{"compound": "Pca2₁ HfO2 with Sc on 12.5% and Mo on 6.25% of the cation sites", "system": "at zero stress, single quasirandom Hf26Sc4Mo2O64 supercell without domain walls, tensor axes: 1 long axis, 3 along P (P = 0 in fluorite)", "method": "r²SCAN+rVV10", "remark": "not checked against measurements", "piezoelectric constant d33 [pm/V]": -2.3, "piezoelectric constant d31 [pm/V]": -5.3, "piezoelectric constant d32 [pm/V]": -2.1, "piezoelectric constant d15 [pm/V]": -5.0, "piezoelectric constant d24 [pm/V]": 6.7, "piezoelectric constant d33,f of a clamped film (along c) [pm/V]": -4.25}
{"compound": "polar orthorhombic ZrO2 (space group Pca2_1) with 3.12% of the cations replaced by Y and 1.56% of the anions replaced by Cl", "system": "at zero stress, single quasirandom Zr31YO63Cl supercell without domain walls, tensor axes: 1 long axis, 3 along P (P = 0 in fluorite)", "method": "r²SCAN+rVV10", "remark": "not checked against measurements", "piezoelectric constant d33 [pm/V]": -2.9, "piezoelectric constant d31 [pm/V]": -2.6, "piezoelectric constant d32 [pm/V]": -3.2, "piezoelectric constant d15 [pm/V]": -3.2, "piezoelectric constant d24 [pm/V]": 8.0, "piezoelectric constant d33,f of a clamped film (along c) [pm/V]": -4.73}
{"compound": "Pca2₁ Hf0.25Zr0.75O2 with 12.5% Al on cation sites, compensated by vacancies on 3.12% of O sites", "system": "at zero stress, single quasirandom Zr21Hf7Al4O62 supercell without domain walls, tensor axes: 1 long axis, 3 along P (P = 0 in fluorite)", "method": "DFT (PBEsol)", "remark": "not checked against measurements; a more distorted form of the stress-free polar phase is lower; functionals disagree widely", "piezoelectric constant d33 [pm/V]": -8.1, "piezoelectric constant d33,f of a clamped film (along c) [pm/V]": -9.79}
{"compound": "polar orthorhombic (Pca21) ZrO2 with Al on 3.12% of the cation sites and Cl on 1.56% of the anion sites", "system": "stress-free, one quasi-random Zr31AlO63Cl cell, single domain, axis 1 the long one and 3 along the polarization as counted from fluorite", "method": "hybrid DFT (HSE06)", "remark": "not checked against measurements", "piezoelectric constant d33 [pm/V]": -2.1, "piezoelectric constant d31 [pm/V]": -6.9, "piezoelectric constant d32 [pm/V]": -2.5, "piezoelectric constant d15 [pm/V]": -6.6, "piezoelectric constant d24 [pm/V]": 6.3, "piezoelectric constant d33,f of a clamped film (along c) [pm/V]": -4.32}
{"compound": "polar orthorhombic (Pca21) ZrO2 with C on 1.56% of the anion sites and compensating vacancies on 1.56% of the O sites", "system": "zero stress, Zr32CO62 supercell, single domain, axis 1 ∥ long axis, axis 3 ∥ P (fluorite reference)", "method": "r²SCAN+rVV10", "remark": "not checked against measurements", "piezoelectric constant d33 [pm/V]": -1.5, "piezoelectric constant d31 [pm/V]": -1.9, "piezoelectric constant d32 [pm/V]": -2.8, "piezoelectric constant d15 [pm/V]": -1.7, "piezoelectric constant d24 [pm/V]": 11.2, "piezoelectric constant d33,f of a clamped film (along c) [pm/V]": -3.00}
{"compound": "wurtzite ZnS with Mg on 4.17% of the cation sites", "system": "stress-free, one quasi-random Zn46Mg2S48 cell, single domain", "method": "DFT (PBEsol)", "remark": "not checked against measurements", "piezoelectric constant d33 [pm/V]": 2.2, "piezoelectric constant d31 [pm/V]": -1.4, "piezoelectric constant d15 [pm/V]": -3.9, "piezoelectric constant d33,f of a clamped film (along c) [pm/V]": 1.33}
{"compound": "wurtzite ZnS with Mg on 25% of the cation sites", "system": "stress-free, one quasi-random Zn36Mg12S48 cell, single domain", "method": "hybrid DFT (HSE06)", "remark": "not checked against measurements", "piezoelectric constant d33 [pm/V]": 3.6, "piezoelectric constant d31 [pm/V]": -2.0, "piezoelectric constant d15 [pm/V]": -5.0, "piezoelectric constant d33,f of a clamped film (along c) [pm/V]": 2.26}
{"compound": "polar orthorhombic (Pca21) HfO2 with Al on 12.5% of the cation sites and W on 6.25% of the cation sites", "system": "stress-free, one quasi-random Hf26Al4W2O64 cell, single domain, axis 1 the long one and 3 along the polarization as counted from fluorite", "method": "DFT (LDA)", "remark": "not checked against measurements", "piezoelectric constant d33 [pm/V]": -3.1, "piezoelectric constant d31 [pm/V]": -7.0, "piezoelectric constant d32 [pm/V]": -2.0, "piezoelectric constant d15 [pm/V]": -6.5, "piezoelectric constant d24 [pm/V]": 7.2, "piezoelectric constant d33,f of a clamped film (along c) [pm/V]": -5.29}
{"compound": "polar orthorhombic ZrO2 (space group Pca2_1) with 3.12% of the cations replaced by Y and 1.56% of the anions replaced by H", "system": "at zero stress, single quasirandom Zr31YO63H supercell without domain walls, tensor axes: 1 long axis, 3 along P (P = 0 in fluorite)", "method": "DFT (PBEsol)", "remark": "not checked against measurements", "piezoelectric constant d33 [pm/V]": -2.5, "piezoelectric constant d31 [pm/V]": -2.1, "piezoelectric constant d32 [pm/V]": -3.1, "piezoelectric constant d15 [pm/V]": -2.9, "piezoelectric constant d24 [pm/V]": 9.4, "piezoelectric constant d33,f of a clamped film (along c) [pm/V]": -4.19}
{"compound": "Pca2₁ Hf0.5Zr0.5O2 with Sc on 9.38% and V on 9.38% of the cation sites", "system": "at zero stress, single quasirandom Hf13Zr13Sc3V3O64 supercell without domain walls, tensor axes: 1 long axis, 3 along P (P = 0 in fluorite)", "method": "DFT (r2SCAN)", "remark": "not checked against measurements; uncertain, as one strain is very soft; functionals disagree widely", "piezoelectric constant d33 [pm/V]": -1.2}
{"compound": "Pca2₁ ZrO2 with Si on 3.12% and Ce on 3.12% of the cation sites", "system": "at zero stress, single quasirandom Zr30SiCeO64 supercell without domain walls, tensor axes: 1 long axis, 3 along P (P = 0 in fluorite)", "method": "DFT (LDA)", "remark": "not checked against measurements; uncertain, as one strain is very soft", "piezoelectric constant d33 [pm/V]": -3.9, "piezoelectric constant d31 [pm/V]": -1.0, "piezoelectric constant d32 [pm/V]": -3.1, "piezoelectric constant d15 [pm/V]": -2.3, "piezoelectric constant d24 [pm/V]": 11.5}
{"compound": "Pca2₁ HfO2 with Sr on 3.12% and Mo on 3.12% of the cation sites", "system": "at zero stress, single quasirandom Hf30SrMoO64 supercell without domain walls, tensor axes: 1 long axis, 3 along P (P = 0 in fluorite)", "method": "DFT (LDA)", "remark": "not checked against measurements", "piezoelectric constant d33 [pm/V]": -2.7, "piezoelectric constant d31 [pm/V]": -2.6, "piezoelectric constant d32 [pm/V]": -1.6, "piezoelectric constant d15 [pm/V]": -1.8, "piezoelectric constant d24 [pm/V]": 8.4, "piezoelectric constant d33,f of a clamped film (along c) [pm/V]": -4.12}